Calculated properties

| Compound | Symmetry | System | Theory | Remark | Result |
|---|---|---|---|---|---|
| GaAl5P3As3 | P3m1 | neutral P interstitial, 48-atom cell | DFT-LDA | doubtful: the moment doesn't fit the electron count, so bands are partly filled on this k-mesh | net spin magnetisation per cell 0.873 μB; highest spin magnetic moment among all atomic sites 0.110 μB |
| Mg2AlN2I | No. 119 | neutral vacant I site, cell size N_atoms = 30 | GGA-PBEsol | - | net spin magnetisation per cell 0.969 μB; highest spin magnetic moment among all atomic sites 0.019 μB |
| Sb6SeTe8 | No. 1 | neutral vacant Sb site (site 1 of 6), cell size N_atoms = 30 | GGA-PBE | doubtful | net spin magnetisation per cell 0.284 μB; highest spin magnetic moment among all atomic sites 0.055 μB |
| MgCdSn2O6 | R3 | In substituting for Sn (site 1 of 2), 1 in 8 | vdW-DF-cx | - | net spin magnetisation per cell 0.987 μB; highest spin magnetic moment among all atomic sites 0.099 μB |
| SnC | No. 186 | neutral vacant Sn site (site 1 of 3), cell size N_atoms = 36 | GGA-PBE | doubtful: the moment doesn't fit the electron count, so bands are partly filled on this k-mesh | net spin magnetisation per cell 2.771 μB; highest spin magnetic moment among all atomic sites 0.459 μB |
| zinc-blende InAs | F-43m | neutral In vacancy, 32-atom cell | GGA-PBEsol | doubtful | net spin magnetisation per cell 0.337 μB; highest spin magnetic moment among all atomic sites 0.020 μB |
| MnS | No. 166 | As-for-S substitution, 1-in-14 replacement | GGA-PBE | doubtful | net spin magnetisation per cell 0.001 μB; highest spin magnetic moment among all atomic sites 4.059 μB |
| sulvanite Cu3NbS4 | P-43m | Pb substituting for Cu, 1 in 12 | GGA-PBEsol | - | net spin magnetisation per cell 0.995 μB; highest spin magnetic moment among all atomic sites 0.224 μB |
| Sn4S5Se3 | No. 160 | Ga-for-Sn substitution (next to 4 S and 2 Se), x_Ga = 12.5% | r²SCAN | doubtful | net spin magnetisation per cell 0.998 μB; highest spin magnetic moment among all atomic sites 0.187 μB |
| NaBeSb | No. 194 | Ga-for-Be substitution, -1.6% biaxial strain in the (0001) plane, 1/8 doping | AM05 | doubtful | net spin magnetisation per cell 0.194 μB; highest spin magnetic moment among all atomic sites 0.026 μB |
| willemite-II Si3N4 | - | Al-for-Si substitution, 1-in-12 replacement | r²SCAN | - | net spin magnetisation per cell 0.999 μB; highest spin magnetic moment among all atomic sites 0.070 μB |
| Hf3ZrO8 | I-42m | V substituting for Hf (site 2 of 2), 1 in 6 | AM05 | - | net spin magnetisation per cell 1 μB; highest spin magnetic moment among all atomic sites 0.729 μB |
| Mg2GeSiO6 | No. 146 | In-for-Ge substitution, 1-in-4 replacement | LAK | - | net spin magnetisation per cell 1 μB; highest spin magnetic moment among all atomic sites 0.102 μB |
| SnSiO4 | P2 | N substituting for O (site 2 of 6), 4.17% N | revPBE | - | net spin magnetisation per cell 1 μB; highest spin magnetic moment among all atomic sites 0.285 μB |
| In3AlN4 | No. 156 | neutral vacant In site (site 1 of 3), cell size N_atoms = 32 | GGA-PBE | - | net spin magnetisation per cell 2.937 μB |
| Hf2ZrS6 | No. 164 | neutral vacant Hf site, cell size N_atoms = 36 | vdW-DF-cx | doubtful: the moment doesn't fit the electron count, so bands are partly filled on this k-mesh | net spin magnetisation per cell 1.708 μB; highest spin magnetic moment among all atomic sites 0.186 μB |